Relaxed structures from a DFT study of Er on Al's site in ScAl7N8 (Cm)

They can include metastable forms and reference structures, such as a clean host or a free molecule. Learned potentials proposed many of the starting structures, and made any amorphous part.

A periodic cell (Al27ErN32Sc4, charge -1, atomic moments summing to 0.7 μB), relaxed in r2SCAN with forces of up to 0.42 eV/Å left:
64
Lattice="-5.0116 6.3218 5.4805 5.0116 6.3218 -5.4805 -5.0257 6.3218 -5.484" pbc="T T T"
Al 0.007 11.037 -8.183
N -0.654 9.464 -7.42
Al -2.531 9.469 -7.331
Al -2.468 12.635 -7.312
N -0.554 12.625 -7.295
Al -2.547 15.789 -7.327
N 2.274 6.335 -5.474
N -3.053 9.491 -5.482
Sc -0.014 9.507 -5.473
N 2.067 9.459 -5.46
N -2.969 12.642 -5.492
Al -5.003 15.81 -5.471
N -3.083 15.784 -5.481
Al -4.98 9.468 -5.436
Sc -5.038 12.623 -5.442
Al -2.47 11.077 -4.56
Al -2.459 14.216 -4.559
Al -2.521 7.917 -4.51
Al 2.62 7.924 -4.517
N -5.541 7.983 -4.474
N -5.601 10.928 -4.486
N -0.596 11.176 -4.514
N -5.612 14.337 -4.547
N -5.551 17.28 -4.467
N -0.683 7.993 -4.368
N -3.05 11.045 -2.756
Al 0.019 11.07 -2.761
Al -5.003 14.267 -2.809
N -3.122 4.715 -2.664
Al 0.005 4.705 -2.655
N 1.926 4.745 -2.735
Al -4.997 7.891 -2.712
N -3.101 7.907 -2.686
Al 0.01 7.912 -2.683
N 1.917 7.869 -2.734
Al -4.987 11.012 -2.688
N -3.08 14.233 -2.734
N -5.668 12.682 -2.126
N -5.709 9.423 -1.981
N -0.574 12.645 -1.983
N -0.622 6.318 -1.906
Al -7.519 12.644 -1.899
Al -2.443 12.634 -1.879
Al -2.443 3.143 -1.805
N -0.535 3.113 -1.762
Al -2.511 6.312 -1.823
Al -2.437 9.491 -1.821
N -0.527 9.515 -1.803
Sc -4.986 9.543 -0.067
Al -4.988 6.338 0.029
N -3.029 6.306 0.03
N -2.89 9.466 0.003
N -7.921 12.633 -0.011
Er -5.014 12.557 -0.044
Sc -0.031 12.634 -0.018
Al -2.46 7.91 0.936
Al -2.408 11.026 0.935
Al -2.449 4.708 0.954
N -5.606 7.813 0.964
Al -7.562 11.02 0.988
N -5.753 10.949 1.186
N -3.107 4.726 2.739
Al -4.996 7.903 2.708
N -3.107 7.91 2.73

A periodic cell (Al27ErN32Sc4, charge +1, atomic moments summing to 0.8 μB), relaxed in r2SCAN with forces of up to 0.28 eV/Å left:
64
Lattice="-5.0116 6.3218 5.4805 5.0116 6.3218 -5.4805 -5.0257 6.3218 -5.484" pbc="T T T"
Al 0.017 11.048 -8.188
N -0.636 9.465 -7.426
Al -2.516 9.476 -7.33
Al -2.451 12.644 -7.308
N -0.538 12.644 -7.296
Er -0.041 6.333 -5.482
N 2.212 6.323 -5.474
Al -4.984 9.467 -5.469
N -3.046 9.5 -5.48
Sc -0.012 9.537 -5.485
N 2.059 9.463 -5.473
N -2.99 12.644 -5.497
Al -4.981 15.823 -5.468
N -3.044 15.787 -5.48
N -5.611 10.946 -4.559
Al -2.478 11.091 -4.552
N -5.61 14.342 -4.56
Al -2.549 7.94 -4.499
Al 2.61 7.932 -4.525
N -5.548 7.993 -4.476
N -0.6 11.181 -4.505
Al -2.478 14.196 -4.55
N -5.546 17.296 -4.475
N -0.695 8.019 -4.349
Al -4.989 11.028 -2.817
Al 0.029 11.077 -2.756
Al -4.989 14.263 -2.817
N -3.1 4.718 -2.683
Al 0.044 4.687 -2.674
N 1.946 4.754 -2.728
Al -4.995 7.919 -2.708
N -3.102 7.927 -2.683
N 1.944 7.892 -2.726
Al 0.042 7.958 -2.672
N -3.077 11.059 -2.737
N -3.077 14.231 -2.735
N -5.614 12.646 -2.103
N -0.631 6.322 -2.002
N -0.571 12.644 -1.962
Al -7.528 9.492 -1.85
N -5.648 9.503 -1.948
Al -7.49 12.645 -1.906
Al -2.445 12.644 -1.873
Al -2.443 3.14 -1.815
N -0.527 3.119 -1.795
Al -2.536 6.323 -1.841
Al -2.444 9.506 -1.816
N -0.527 9.526 -1.793
Al -4.977 6.322 0.023
N -3.016 6.324 0.016
Sc -0.031 6.322 -0.02
Sc -5.022 9.429 -0.009
N -2.951 9.505 0.007
N -7.871 12.643 -0.006
Al -2.463 4.717 0.932
Al -2.461 7.929 0.933
N -5.611 7.786 0.976
Al -7.558 11.025 0.982
Al -2.398 11.037 0.954
N -5.703 10.949 1.129
N -3.088 4.737 2.734
Al -4.982 7.888 2.725
N -3.088 7.909 2.734
Sc -5 6.323 5.468

A periodic cell (Al27ErN32Sc4), relaxed in r2SCAN with forces of up to 0.15 eV/Å left:
64
Lattice="-5.0116 6.3218 5.4805 5.0116 6.3218 -5.4805 -5.0257 6.3218 -5.484" pbc="T T T"
Al 0.015 10.989 -8.202
N -0.65 9.437 -7.44
Al -2.522 9.47 -7.346
Al -2.49 12.581 -7.267
Al -2.574 15.86 -7.28
N -0.612 12.417 -7.168
N -2.929 6.339 -5.492
Al 0.018 6.325 -5.476
N -3.029 9.481 -5.48
Sc -0.028 9.508 -5.511
N 2.032 9.51 -5.507
Sc -5.048 12.636 -5.456
N -2.993 12.64 -5.449
Al 0.025 12.595 -5.403
Al -4.999 15.809 -5.428
N -3.067 15.813 -5.429
N -5.691 7.987 -4.754
Al -2.402 7.894 -4.556
Al 2.491 7.914 -4.609
N -0.519 7.826 -4.505
N -5.601 10.938 -4.484
Al -2.483 11.071 -4.526
N -0.61 11.127 -4.453
Al -2.476 14.21 -4.54
N -5.618 14.318 -4.496
N -5.607 17.312 -4.484
N -3.083 4.744 -2.724
N 1.922 4.736 -2.741
Al 0.032 4.773 -2.746
Er -5.075 7.913 -2.728
N -2.893 7.921 -2.73
Al 0.056 7.892 -2.728
N 2.019 7.888 -2.72
N -3.087 11.041 -2.717
Al -4.993 11.103 -2.718
Al 0.027 11.083 -2.731
Al -4.981 14.242 -2.749
N -3.077 14.244 -2.729
N -0.646 12.643 -1.973
N -0.532 3.185 -1.877
N -0.571 6.323 -1.919
Al -2.519 12.645 -1.851
Al -2.442 3.171 -1.84
Al -2.454 6.313 -1.833
Al -2.382 9.497 -1.817
N -0.468 9.496 -1.799
N -5.737 9.7 -1.796
Al -7.453 12.659 -1.844
N -5.545 12.687 -1.84
Al 0.04 3.177 -0.05
N -3.019 6.316 0.017
N -2.932 9.487 -0.008
N -3.06 12.621 -0.006
Sc -5.01 9.528 0.056
Al -2.462 4.716 0.949
Al -2.47 7.919 0.941
Al -7.486 11.092 0.947
Al -2.459 11.058 0.941
N -5.605 7.805 0.962
N -5.617 11.197 1.002
N -3.093 4.781 2.748
Al -5.003 7.886 2.73
N -3.098 7.888 2.744
Sc -4.993 6.299 5.413

A periodic cell (Al27ErN32Sc4, charge +2), relaxed in r2SCAN with forces of up to 0.12 eV/Å left:
64
Lattice="-5.0116 6.3218 5.4805 5.0116 6.3218 -5.4805 -5.0257 6.3218 -5.484" pbc="T T T"
Al 0.053 10.948 -8.229
N -0.65 9.428 -7.452
Al -2.527 9.454 -7.356
Al -2.528 12.549 -7.264
Al -2.587 15.851 -7.297
N -0.616 12.329 -7.133
Al -4.951 9.503 -5.542
N -3 9.477 -5.485
Sc -0.067 9.486 -5.504
N 2.001 9.504 -5.509
N -2.992 12.631 -5.45
Al -4.998 15.803 -5.442
N -3.044 15.809 -5.448
N -5.676 8.017 -4.729
Al -2.43 7.877 -4.551
Al 2.482 7.926 -4.615
N -0.524 7.796 -4.492
N -5.604 10.916 -4.477
Al -2.486 11.066 -4.524
N -0.609 11.139 -4.453
Al -2.464 14.21 -4.547
N -5.599 14.318 -4.486
N -5.583 17.324 -4.498
N -3.067 4.731 -2.728
N 1.922 4.717 -2.748
Al 0.031 4.754 -2.748
Er -5.152 7.839 -2.695
N -2.937 7.901 -2.722
Al 0.072 7.869 -2.725
N 2.054 7.865 -2.721
N -3.078 11.03 -2.718
Al -4.975 11.101 -2.727
Al 0.049 11.053 -2.729
Al -4.95 14.217 -2.748
N -3.059 14.234 -2.737
N -0.639 12.629 -2.011
N -0.524 3.162 -1.869
N -0.561 6.307 -1.919
Al -2.52 12.635 -1.868
Al -2.439 3.158 -1.837
Al -2.451 6.299 -1.835
Al -2.385 9.478 -1.828
N -0.461 9.471 -1.815
N -5.73 9.68 -1.836
Al -7.448 12.651 -1.845
N -5.531 12.672 -1.833
Sc 0.004 12.635 -0.09
N -3.001 6.314 0.015
Sc -0.027 6.303 0.028
Sc -4.976 9.537 0.035
N -2.9 9.483 -0.007
Al -4.978 12.637 0
N -3.024 12.626 -0.01
N -7.956 12.654 -0.019
Al -4.945 6.278 0.106
Al -2.474 4.706 0.938
N -5.59 7.822 0.938
Al -2.454 7.911 0.944
Al -7.488 11.094 0.942
Al -2.446 11.056 0.939
N -5.611 11.184 0.998
N -3.08 4.773 2.741
Al -4.986 7.89 2.709
N -3.088 7.874 2.738

A periodic cell (Al27ErN32Sc4, charge -2), relaxed in r2SCAN with forces of up to 0.38 eV/Å left:
64
Lattice="-5.0116 6.3218 5.4805 5.0116 6.3218 -5.4805 -5.0257 6.3218 -5.484" pbc="T T T"
Al 0.063 11.014 -8.221
N -0.595 9.442 -7.53
Al -2.455 9.505 -7.4
Al -2.465 12.605 -7.268
Al -2.562 15.841 -7.282
N -0.568 12.445 -7.181
N -2.756 9.628 -5.559
Sc -4.903 6.483 -5.479
Sc -0.24 9.528 -5.513
N 1.851 9.544 -5.527
Al -4.891 9.291 -5.43
Sc -5.024 12.578 -5.441
N -2.966 12.671 -5.445
Al -4.976 15.845 -5.428
N -3.049 15.799 -5.426
Al -2.607 7.915 -4.566
Al 2.195 7.896 -4.608
N -0.558 7.811 -4.484
N -5.569 10.849 -4.488
Al -2.413 11.138 -4.514
Al -2.442 14.224 -4.534
N -5.569 14.312 -4.525
N -5.562 17.38 -4.509
N -0.556 11.209 -4.406
Er -5.045 7.933 -2.906
N 1.959 4.762 -2.761
Al -4.928 14.237 -2.773
N -3.041 4.738 -2.721
Al 0.068 4.732 -2.715
Al -0.021 7.884 -2.701
N 1.926 7.886 -2.67
N -3.052 11.048 -2.712
Al -4.963 11.084 -2.731
Al 0.066 11.113 -2.694
N -3.029 14.238 -2.722
N -2.786 7.923 -2.621
N -0.546 6.276 -1.894
Al -7.416 12.633 -1.877
N -5.524 12.682 -1.903
N -0.609 12.659 -1.916
Al -2.433 3.16 -1.778
N -0.494 3.155 -1.817
Al -2.423 6.305 -1.81
Al -2.344 9.506 -1.791
N -0.448 9.526 -1.787
N -5.715 9.681 -1.814
Al -2.494 12.651 -1.798
N -7.762 12.563 -0.066
N -2.968 6.306 0.041
Sc -4.95 9.511 0.027
N -2.873 9.501 0.024
Al -5.132 12.617 0.003
N -3.209 12.568 -0.033
Al -4.93 6.293 0.066
N -1.066 1.63 0.697
Al -2.462 4.651 0.934
Al -2.419 7.916 0.94
Al -7.446 11.052 0.948
Al -2.433 11.115 0.921
N -5.567 7.818 0.971
N -5.588 11.118 1.039
N -3.062 4.76 2.736
Al -4.978 7.888 2.748
N -3.064 7.893 2.739

A periodic cell (Al27ErN32Sc4, charge -2, atomic moments summing to 1.2 μB), relaxed in r2SCAN:
64
Lattice="-5.0116 6.3218 5.4805 5.0116 6.3218 -5.4805 -5.0257 6.3218 -5.484" pbc="T T T"
Al 0.033 11.058 -8.258
N -0.632 9.458 -7.461
Al -2.5 9.479 -7.346
Al -2.568 15.859 -7.285
Al -2.521 12.564 -7.245
N -0.692 12.325 -7.11
N 1.941 6.305 -5.46
Al -4.979 9.504 -5.496
N -3.004 9.491 -5.469
N 2.001 9.525 -5.486
Sc -0.055 9.57 -5.518
Sc -4.952 6.307 -5.376
N -3.028 12.648 -5.421
Al -5.002 15.795 -5.441
N -3.073 15.803 -5.424
Al 2.488 7.928 -4.589
N -0.499 7.844 -4.531
Al -2.389 7.878 -4.547
N -5.593 10.957 -4.479
Al -2.463 11.097 -4.504
Al -2.498 14.21 -4.494
N -5.604 14.31 -4.486
N -5.65 17.238 -4.509
N -0.596 11.189 -4.427
Al 0.026 4.746 -2.764
N -3.039 4.716 -2.713
N 1.905 4.724 -2.734
Er -5.032 7.82 -2.662
N -2.808 7.931 -2.726
Al 0.041 7.893 -2.744
N 1.991 7.878 -2.702
N -3.072 11.049 -2.694
Al -4.987 11.098 -2.713
Al 0.025 11.116 -2.698
Al -4.977 14.249 -2.733
N -3.084 14.239 -2.682
N -0.556 6.31 -1.944
N -0.623 12.642 -1.876
Al -2.434 3.164 -1.803
N -0.523 3.193 -1.832
Al -2.436 6.31 -1.841
Al -2.374 9.49 -1.798
N -0.457 9.495 -1.808
N -5.768 9.729 -1.839
Al -7.439 12.649 -1.846
Al -2.487 12.646 -1.803
N -5.533 12.69 -1.85
N -2.962 6.304 0.029
Sc -0.051 6.313 0.017
Sc -4.999 9.397 -0.002
N -2.907 9.486 0.006
N -7.865 12.645 -0.029
Al -5.001 12.632 0.006
Al -4.977 6.39 0.057
N -0.706 1.73 0.752
Al -2.459 7.92 0.941
Al -2.477 11.048 0.944
Al -7.445 11.077 0.947
Al -2.458 4.713 0.964
N -5.585 11.159 0.983
N -5.666 7.8 1.101
N -3.101 4.786 2.75
Al -5.004 7.877 2.81
N -3.087 7.889 2.753

A periodic cell (Al27ErN32Sc4, charge -4), relaxed in r2SCAN with forces of up to 0.19 eV/Å left:
64
Lattice="-5.0116 6.3218 5.4805 5.0116 6.3218 -5.4805 -5.0257 6.3218 -5.484" pbc="T T T"
Al 0.05 11.04 -8.238
N -0.561 9.438 -7.557
Al -2.435 9.472 -7.359
Al -2.466 12.582 -7.215
N -0.592 12.409 -7.125
N 1.869 9.606 -5.576
Sc -4.973 6.498 -5.498
Sc -0.242 9.507 -5.507
N -2.445 9.595 -5.502
Sc -5.015 12.521 -5.442
N -2.955 12.645 -5.395
Al -4.964 15.841 -5.423
N -3.037 15.83 -5.388
N 3.764 7.877 -4.719
Al 1.984 7.868 -4.612
Al -2.983 7.995 -4.626
N -5.538 14.28 -4.565
N -0.019 7.787 -4.471
N -5.593 10.793 -4.506
Al -2.337 11.118 -4.491
Al -2.41 14.226 -4.507
N -5.58 17.333 -4.504
N -0.481 11.22 -4.389
Er -5.214 7.904 -2.869
N -3.075 4.803 -2.751
Al -4.958 11.057 -2.753
Al -4.931 14.232 -2.802
N 1.942 4.743 -2.733
Al 0.038 4.769 -2.733
Al 0.059 7.896 -2.652
N -2.791 7.962 -2.685
N -3.054 11.033 -2.743
Al 0.088 11.116 -2.681
N -3.051 14.235 -2.726
N 1.987 7.891 -2.534
N -0.65 12.623 -1.962
N -0.648 3.261 -1.914
N -0.553 6.309 -1.89
Al -2.434 6.357 -1.857
Al -7.41 12.679 -1.873
N -5.514 12.676 -1.944
Al -2.52 3.215 -1.835
Al -7.544 9.543 -1.752
Al -2.342 9.505 -1.819
N -0.434 9.529 -1.782
N -5.698 9.716 -1.759
Al -2.497 12.628 -1.822
Al -0.162 2.809 -0.083
N -3.195 12.457 -0.097
N -7.687 12.647 -0.056
N -2.951 6.325 0.015
N -2.853 9.477 0.001
Al -5.104 12.593 -0.031
Al -4.908 6.313 0.098
Sc -4.925 9.512 0.067
Al -2.476 4.658 0.922
Al -2.386 7.914 0.907
Al -2.422 11.087 0.916
N -5.54 7.828 1.026
Al -7.448 11.12 0.953
N -5.595 11.141 1.027
N -3.004 7.906 2.681
N -3.041 4.774 2.759
Al -4.93 7.916 2.922

A periodic cell (Al27ErN32Sc4, charge -4, atomic moments summing to 1.1 μB), relaxed in r2SCAN with forces of up to 0.29 eV/Å left:
64
Lattice="-5.0116 6.3218 5.4805 5.0116 6.3218 -5.4805 -5.0257 6.3218 -5.484" pbc="T T T"
Al 0.076 11.062 -8.256
N -0.543 9.448 -7.576
Al -2.405 9.489 -7.394
Al -2.461 12.581 -7.221
N -0.593 12.391 -7.118
N 1.867 9.608 -5.564
Sc -4.964 6.472 -5.473
Sc -0.243 9.516 -5.522
N -2.469 9.604 -5.55
Sc -5.022 12.551 -5.448
N -2.954 12.648 -5.399
Al -4.971 15.831 -5.429
N -3.046 15.827 -5.389
N 3.774 7.873 -4.746
Al 1.991 7.871 -4.613
Al -2.972 8.029 -4.61
N -5.554 14.289 -4.553
N -0.028 7.791 -4.483
N -5.649 10.874 -4.517
Al -2.351 11.113 -4.503
Al -2.422 14.225 -4.512
N -5.593 17.313 -4.522
N -0.495 11.215 -4.388
Er -5.213 7.917 -2.87
Al -4.946 11.024 -2.782
Al -4.92 14.229 -2.796
Al 0.049 4.746 -2.714
N 1.949 4.746 -2.747
N -3.037 4.765 -2.736
N -2.768 7.946 -2.693
Al 0.048 7.886 -2.664
N -3.036 11.04 -2.743
Al 0.077 11.113 -2.679
N -3.034 14.235 -2.719
N 1.983 7.888 -2.545
Al -2.437 6.343 -1.861
N -0.552 6.295 -1.896
N -0.633 12.633 -1.948
Al -7.399 12.667 -1.87
N -5.507 12.666 -1.943
Al -2.475 3.193 -1.804
N -0.571 3.212 -1.84
Al -7.56 9.545 -1.756
Al -2.349 9.498 -1.831
N -0.438 9.521 -1.786
N -5.722 9.728 -1.751
Al -2.488 12.628 -1.818
N -3.192 12.457 -0.096
N -7.704 12.651 -0.051
N -2.981 6.344 0.007
N -2.869 9.472 -0.008
Al -5.095 12.586 -0.031
Al -0.124 2.875 0.064
Al -4.925 6.307 0.09
Sc -4.938 9.515 0.056
Al -2.507 4.687 0.92
Al -2.403 7.915 0.913
Al -2.429 11.08 0.906
N -5.552 7.829 1.022
Al -7.447 11.118 0.955
N -5.593 11.133 1.042
N -3.024 7.907 2.703
N -3.058 4.779 2.76
Al -4.946 7.902 2.866

A periodic cell (Al27ErN32Sc4, charge -3, atomic moments summing to 0.6 μB), relaxed in r2SCAN with forces of up to 0.24 eV/Å left:
64
Lattice="-5.0116 6.3218 5.4805 5.0116 6.3218 -5.4805 -5.0257 6.3218 -5.484" pbc="T T T"
Al 0.078 11.055 -8.254
N -0.543 9.453 -7.567
Al -2.404 9.499 -7.388
Al -2.467 12.582 -7.227
N -0.592 12.407 -7.133
N 1.883 9.6 -5.564
Sc -0.231 9.519 -5.515
N -2.473 9.598 -5.54
Sc -4.978 6.451 -5.445
Sc -5.022 12.542 -5.44
N -2.964 12.645 -5.408
Al -4.971 15.828 -5.431
N -3.045 15.83 -5.401
N 3.776 7.871 -4.726
Al 1.99 7.867 -4.602
Al -2.915 8.002 -4.626
N -0.049 7.793 -4.475
N -5.615 10.833 -4.487
Al -2.351 11.118 -4.506
Al -2.435 14.228 -4.529
N -5.555 14.283 -4.546
N -5.59 17.318 -4.518
N -0.495 11.221 -4.385
Er -5.179 7.897 -2.863
Al -4.918 14.236 -2.791
Al 0.049 4.743 -2.714
N 1.946 4.747 -2.746
N -3.034 4.768 -2.737
Al 0.058 7.889 -2.655
N -2.804 7.957 -2.702
N -3.044 11.041 -2.743
Al -4.954 11.074 -2.741
Al 0.085 11.119 -2.675
N -3.03 14.232 -2.728
N 1.984 7.889 -2.55
Al -2.435 6.347 -1.858
N -0.554 6.295 -1.89
Al -7.409 12.668 -1.87
N -5.517 12.685 -1.924
N -0.606 12.663 -1.937
Al -2.483 3.187 -1.815
N -0.558 3.175 -1.844
Al -7.549 9.541 -1.765
Al -2.348 9.503 -1.821
N -0.444 9.525 -1.786
N -5.7 9.718 -1.775
Al -2.477 12.635 -1.819
N -3.182 12.463 -0.095
N -7.735 12.649 -0.058
Al -0.2 2.888 0.037
N -2.968 6.335 0.016
Sc -4.936 9.526 0.046
N -2.868 9.469 -0.001
Al -5.081 12.592 -0.021
Al -4.919 6.302 0.08
Al -2.5 4.678 0.929
Al -2.405 7.915 0.927
Al -2.432 11.078 0.912
N -5.563 7.829 0.98
Al -7.451 11.115 0.95
N -5.598 11.138 1.041
N -3.048 7.912 2.723
N -3.049 4.777 2.76
Al -4.968 7.898 2.779

A periodic cell (Al27ErN32Sc4, charge -3, atomic moments summing to 1.8 μB), relaxed in r2SCAN with forces of up to 0.33 eV/Å left:
64
Lattice="-5.0116 6.3218 5.4805 5.0116 6.3218 -5.4805 -5.0257 6.3218 -5.484" pbc="T T T"
Sc -0.061 12.643 -10.78
Al 0.029 11.052 -8.268
N -0.634 9.439 -7.473
Al -2.495 9.487 -7.36
Al -2.475 12.559 -7.316
N -0.665 12.246 -7.033
N -2.988 9.526 -5.488
N 1.994 9.517 -5.478
Al -4.948 9.573 -5.53
Sc -0.066 9.595 -5.527
N -3.008 12.664 -5.458
Al -4.987 15.764 -5.467
N -3.06 15.802 -5.439
Al -2.431 7.887 -4.552
Al 2.542 7.894 -4.563
N -0.531 7.859 -4.549
N -5.593 11.012 -4.502
Al -2.452 11.12 -4.521
Al -2.486 14.215 -4.513
N -5.609 14.289 -4.503
N -5.625 17.152 -4.519
N -0.595 11.198 -4.393
Al 0.006 4.761 -2.794
Al 0.029 7.912 -2.768
N -3.038 4.71 -2.714
N 1.88 4.713 -2.739
Er -5.12 7.786 -2.668
N -2.856 7.943 -2.734
N 1.967 7.918 -2.689
Al -4.996 11.115 -2.733
N -3.082 11.066 -2.717
Al 0.019 11.125 -2.673
Al -4.985 14.241 -2.75
N -3.089 14.244 -2.703
N -0.585 6.328 -1.978
N -0.53 3.219 -1.852
Al -2.47 6.325 -1.856
N -5.77 9.75 -1.861
N -5.56 12.698 -1.857
N -0.63 12.654 -1.865
Al -2.44 3.165 -1.798
Al -2.409 9.496 -1.804
N -0.485 9.494 -1.815
Al -7.577 9.557 -1.813
Al -7.47 12.664 -1.833
Al -2.493 12.655 -1.823
N -2.975 6.317 0.028
Sc -0.029 6.332 -0.029
Sc -5.002 9.406 -0.024
N -2.919 9.515 0.01
N -3.089 12.64 -0.02
N -7.924 12.658 -0.024
Al -5.011 12.651 -0.012
Al -4.973 6.392 0.083
N -0.67 1.848 0.72
Al -2.466 7.935 0.931
Al -7.476 11.099 0.939
Al -2.46 4.721 0.954
Al -2.439 11.103 0.964
N -5.609 11.177 0.955
N -5.658 7.813 1.113
N -3.108 4.801 2.749
N -3.093 7.9 2.749
Al -5.007 7.889 2.825

A periodic cell (Al27ErN32Sc4, charge -1, atomic moments summing to 0.6 μB), relaxed in r2SCAN with forces of up to 0.17 eV/Å left:
64
Lattice="-5.0116 6.3218 5.4805 5.0116 6.3218 -5.4805 -5.0257 6.3218 -5.484" pbc="T T T"
Al 0.008 10.965 -8.205
N -0.656 9.416 -7.437
Al -2.525 9.462 -7.342
Al -2.51 12.556 -7.261
Al -2.591 15.861 -7.277
N -0.658 12.343 -7.178
Al -4.983 9.488 -5.506
N -3.02 9.479 -5.476
Sc -0.036 9.534 -5.506
N 2.027 9.501 -5.491
N -3.023 12.637 -5.444
Al -5.017 15.803 -5.433
N -3.094 15.802 -5.427
N -5.683 7.981 -4.733
Al -2.393 7.884 -4.56
Al 2.503 7.907 -4.596
N -0.51 7.825 -4.522
N -5.598 10.932 -4.477
Al -2.474 11.083 -4.524
N -0.602 11.174 -4.466
Al -2.508 14.205 -4.516
N -5.607 14.31 -4.485
N -5.609 17.302 -4.479
Al 0.023 4.747 -2.763
N -2.858 7.906 -2.751
N -3.084 4.729 -2.723
N 1.907 4.715 -2.738
Al 0.051 7.882 -2.74
N 2.009 7.875 -2.712
N -3.086 11.032 -2.709
Al -4.998 11.094 -2.712
Al 0.014 11.093 -2.738
Al -4.987 14.226 -2.734
N -3.094 14.234 -2.698
Er -5.069 7.892 -2.647
N -0.565 6.307 -1.939
N -0.65 12.629 -1.931
Al -2.445 3.163 -1.822
N -0.536 3.182 -1.844
Al -2.447 6.308 -1.838
Al -2.385 9.472 -1.81
N -0.468 9.489 -1.813
N -5.784 9.734 -1.814
Al -7.453 12.643 -1.841
Al -2.52 12.634 -1.83
N -5.548 12.678 -1.838
N -2.967 6.296 0.026
Sc -0.051 6.302 0.02
Al -4.973 6.375 0.03
Sc -4.978 9.408 0.018
N -2.877 9.489 0.01
N -7.928 12.647 -0.01
Al -4.995 12.62 0.012
N -3.061 12.617 0.009
Al -2.46 7.909 0.942
Al -7.465 11.066 0.94
Al -2.461 11.052 0.95
Al -2.461 4.705 0.961
N -5.607 11.16 0.987
N -5.671 7.79 1.064
N -3.114 4.781 2.749
Al -5.017 7.878 2.772
N -3.103 7.877 2.751
Sc -4.984 6.297 5.446

A periodic cell (Al27ErN32Sc4, charge +1, atomic moments summing to 0.8 μB), relaxed in r2SCAN with forces of up to 0.12 eV/Å left:
64
Lattice="-5.0116 6.3218 5.4805 5.0116 6.3218 -5.4805 -5.0257 6.3218 -5.484" pbc="T T T"
Al 0.035 10.96 -8.219
N -0.65 9.433 -7.434
Al -2.524 9.467 -7.348
Al -2.526 12.57 -7.27
Al -2.591 15.864 -7.29
N -0.621 12.362 -7.142
N -2.94 6.339 -5.495
Al 0.024 6.33 -5.472
Al -4.968 9.504 -5.536
N -3.018 9.483 -5.481
Sc -0.048 9.505 -5.498
N 2.015 9.513 -5.505
Sc -5.052 12.635 -5.454
N -2.99 12.64 -5.452
Al -4.999 15.81 -5.437
N -3.056 15.817 -5.441
N -5.683 8.011 -4.722
Al 2.485 7.926 -4.61
N -0.527 7.819 -4.496
Al -2.419 7.889 -4.547
N -5.605 10.93 -4.479
Al -2.488 11.071 -4.525
Al -2.471 14.218 -4.543
N -5.609 14.322 -4.496
N -5.597 17.321 -4.492
N -0.615 11.146 -4.446
Al -4.971 14.238 -2.75
N -3.077 4.743 -2.726
N 1.92 4.729 -2.746
Al 0.028 4.769 -2.747
Er -5.129 7.878 -2.692
N -2.936 7.914 -2.725
Al 0.061 7.888 -2.727
N 2.036 7.883 -2.72
N -3.083 11.043 -2.718
Al -4.98 11.116 -2.724
Al 0.034 11.077 -2.723
N -3.071 14.244 -2.734
N -0.642 12.645 -1.983
N -0.531 3.178 -1.868
N -0.566 6.322 -1.918
Al -2.518 12.647 -1.857
Al -2.445 3.169 -1.836
Al -2.451 6.314 -1.837
Al -2.389 9.489 -1.824
N -0.469 9.49 -1.807
N -5.738 9.705 -1.822
Al -7.455 12.662 -1.844
N -5.542 12.685 -1.833
N -3.011 6.321 0.015
Sc -4.995 9.54 0.048
N -2.923 9.491 -0.01
N -3.043 12.631 -0.006
Al -4.962 6.282 0.104
Al -2.471 4.717 0.945
N -5.598 7.82 0.95
Al -2.461 7.924 0.941
Al -7.488 11.098 0.943
Al -2.453 11.061 0.938
N -5.615 11.195 0.999
N -3.092 4.784 2.744
Al -4.994 7.894 2.722
N -3.094 7.888 2.74
Sc -5 6.316 5.411
